First-principles data

Within DFT-r2SCAN, the 11 O atoms (those within 4 Å of the defect) at interstitial H (charge -1; as H on metal; nearest metals In at 1.8 Å, In at 1.9 Å, In at 2.9 Å, In at 3.2 Å and In at 3.3 Å) in amorphous In-Ga-O with In:Ga = 3:1 (remark: not checked against measurements; a learned potential made the glass; usually not the lowest form at this charge; without the cell's charged background, about 0.2 eV higher per unit of positive charge) is found to have an average initial-state O 1s BE shift vs. the same atoms in the defect-free cell of -0.10 eV.

Within DFT-r2SCAN, the 12 O atoms (those within 4 Å of the defect) at an O vacancy (charge 0; the missing O was bonded to 2 In and 2 Zn; nearest metals Zn at 1.5 Å, In at 1.9 Å, In at 2.3 Å, Zn at 2.3 Å and Zn at 3.5 Å) in amorphous indium gallium zinc oxide with an atomic ratio of In:Ga:Zn = 3:1:1 (remark: not checked against measurements; a learned potential made the glass; it may ionize in a larger cell) is found to have an average initial-state O 1s BE shift vs. the same atoms in the defect-free cell of 0.05 eV.

The 12 O atoms (those within 4 Å of the defect) at an O vacancy (charge +2; the missing O was bonded to 3 In and 1 Ga; nearest metals In at 2.1 Å, Ga at 2.2 Å, In at 2.3 Å, In at 2.6 Å and Ga at 3.4 Å) in amorphous In-Ga-O with In:Ga = 1:1 was studied in DFT-r2SCAN (remark: not checked against measurements; a learned potential made the glass; without the cell's charged background, about 0.2 eV higher per unit of positive charge), where its average initial-state O 1s BE shift vs. the same atoms in the defect-free cell equals 0.36 eV.

Within DFT-r2SCAN, the 13 non-hydroxyl O atoms (those within 4 Å of the defect) at interstitial H (charge +1; as a hydroxyl; nearest metals Ga at 2.4 Å, Zn at 2.6 Å, Ga at 2.6 Å, Zn at 3.1 Å and Ga at 3.1 Å) in amorphous Ga-Zn-O with Ga:Zn = 5:1 (remark: not checked against measurements; a learned potential made the glass; includes a lasting rearrangement of the glass; without the cell's charged background, about 0.2 eV higher per unit of positive charge) is found to have an average initial-state O 1s BE shift vs. the same atoms in the defect-free cell of 0.15 eV.

The 17 O atoms (those within 4 Å of the defect) at an O vacancy with one H 2.8 Å away (charge -1; as H on metal; the missing O was bonded to 2 In and 1 Zn; the metals nearest to the vacant site are In at 1.8 Å, Zn at 1.9 Å, In at 2.5 Å, Zn at 2.7 Å and In at 3.6 Å) in amorphous In-Zn oxide (In:Zn = 5:1) was studied in DFT-r2SCAN (remark: not checked against measurements; a learned potential made the glass; it may ionize in a larger cell; metals trap two of the electrons, and in HSE06 such forms are almost never as stable as charge +1; without the cell's charged background, about 0.2 eV higher per unit of positive charge), where its average initial-state O 1s BE shift vs. the same atoms in the defect-free cell equals -0.02 eV.

The 13 O atoms (those within 4 Å of the defect) at an O vacancy holding one H (charge -1; as H on metal; the missing O was bonded to 1 In and 3 Ga; nearest metals Ga at 1.8 Å, Ga at 2.0 Å, In at 2.5 Å, Ga at 2.5 Å and Ga at 3.1 Å) in amorphous In-Ga-Zn oxide (In:Ga:Zn = 1:4:1) was studied in DFT-r2SCAN (remark: not checked against measurements; a learned potential made the glass; metals trap two of the electrons, and in HSE06 such forms are almost never as stable as charge +1; without the cell's charged background, about 0.2 eV higher per unit of positive charge), where its average initial-state O 1s BE shift vs. the same atoms in the defect-free cell equals -0.07 eV.

The 18 O atoms (those within 4 Å of the defect) at an O vacancy with one H 2.1 Å away (charge -1; as H on metal; the missing O was bonded to 3 In and 1 Zn; the metals nearest to the vacant site are In at 1.6 Å, In at 1.8 Å, Zn at 2.4 Å, In at 2.8 Å and In at 3.5 Å) in amorphous In-Ga-Zn oxide (In:Ga:Zn = 10:1:1) was studied in DFT-r2SCAN (remark: not checked against measurements; a learned potential made the glass; it may ionize in a larger cell; metals trap two of the electrons, and in HSE06 such forms are almost never as stable as charge +1; without the cell's charged background, about 0.2 eV higher per unit of positive charge), where its average initial-state O 1s BE shift vs. the same atoms in the defect-free cell equals 0.01 eV.

Within DFT-r2SCAN, the 11 O atoms (those within 4 Å of the defect) at interstitial H (charge -1; as H on metal; nearest metals Ga at 1.7 Å, In at 2.1 Å, In at 2.1 Å, In at 2.9 Å and Ga at 3.2 Å) in amorphous indium gallium zinc oxide with an atomic ratio of In:Ga:Zn = 3:2:1 (remark: not checked against measurements; a learned potential made the glass; usually not the lowest form at this charge; without the cell's charged background, about 0.2 eV higher per unit of positive charge) is found to have an average initial-state O 1s BE shift vs. the same atoms in the defect-free cell of -0.10 eV.

Within DFT-r2SCAN, the 12 non-hydroxyl O atoms (those within 4 Å of the defect) at interstitial H (charge +1; as a hydroxyl; nearest metals Zn at 2.4 Å, In at 2.6 Å, Zn at 2.8 Å, In at 2.9 Å and In at 2.9 Å) in amorphous In-Zn oxide (In:Zn = 2:1) (remark: not checked against measurements; a learned potential made the glass; without the cell's charged background, about 0.2 eV higher per unit of positive charge) is found to have an average initial-state O 1s BE shift vs. the same atoms in the defect-free cell of 0.14 eV.

Within DFT-r2SCAN, the 13 O atoms (those within 4 Å of the defect) at an O vacancy (charge +2; the missing O was bonded to 2 In and 2 Zn; nearest metals Zn at 2.0 Å, In at 2.4 Å, Zn at 2.6 Å, In at 2.9 Å and Zn at 3.3 Å) in amorphous In-Zn-O with In:Zn = 1:5 (remark: not checked against measurements; a learned potential made the glass; without the cell's charged background, about 0.2 eV higher per unit of positive charge) is found to have an average initial-state O 1s BE shift vs. the same atoms in the defect-free cell of 0.25 eV.

The 14 O atoms (those within 4 Å of the defect) at an O vacancy holding one H (charge -1; as H on metal; the missing O was bonded to 2 Ga and 1 Zn; nearest metals Ga at 1.5 Å, Ga at 1.7 Å, Zn at 2.1 Å, Zn at 3.2 Å and Zn at 3.4 Å) in amorphous In-Ga-Zn oxide (In:Ga:Zn = 1:1:2) was studied in DFT-r2SCAN (remark: not checked against measurements; a learned potential made the glass; metals trap two of the electrons, and in HSE06 such forms are almost never as stable as charge +1; without the cell's charged background, about 0.2 eV higher per unit of positive charge), where its average initial-state O 1s BE shift vs. the same atoms in the defect-free cell equals -0.18 eV.

The 12 O atoms (those within 4 Å of the defect) at an O vacancy (charge +2; the missing O was bonded to 2 Ga and 1 Zn; nearest metals Zn at 2.1 Å, Ga at 2.4 Å, Zn at 2.9 Å, Ga at 2.9 Å and In at 3.1 Å) in amorphous InGaZnO4 (a-InGaZnO4) was studied in DFT-r2SCAN (remark: not checked against measurements; a learned potential made the glass; without the cell's charged background, about 0.2 eV higher per unit of positive charge), where its average initial-state O 1s BE shift vs. the same atoms in the defect-free cell equals 0.21 eV.

The 11 O atoms (those within 4 Å of the defect) at an O vacancy (charge +2; the missing O was bonded to 4 Zn; nearest metals Zn at 2.1 Å, Zn at 2.6 Å, Zn at 2.8 Å, Zn at 2.9 Å and Ga at 3.5 Å) in amorphous In-Ga-Zn oxide (In:Ga:Zn = 1:3:6) was studied in DFT-r2SCAN (remark: not checked against measurements; a learned potential made the glass; without the cell's charged background, about 0.2 eV higher per unit of positive charge), where its average initial-state O 1s BE shift vs. the same atoms in the defect-free cell equals 0.39 eV.